Simulation summary

Within DFT-PBEsol, Hf3TiS8 [I-42m] is found to have a mass per unit volume of 5.931 g/cm³, a mean nearest-neighbor separation of 2.424 Å, a lattice parameter along the a axis of 6.095 Å, a c lattice constant of 12.66 Å and a mean distance d_avg of the 4 nearest atoms from the Ti site of 2.305 Å. Ca3Ce3CdPb [R-3m] was studied in DFT-PBEsol, where its mass per unit volume equals 6.215 g/cm³, its mean nearest-neighbor separation equals 3.367 Å, its lattice parameter along the a axis equals 6.734 Å, its c lattice constant equals 17.56 Å and its mean distance d_avg of the 12 nearest atoms from the Ce site equals 3.440 Å.